HSE06@PBE run on AlGa2As3 (space group No. 156) finished: calculated largest energy gap near the Fermi level = 1.266 eV, calculated occupied-unoccupied gap = 1.266 eV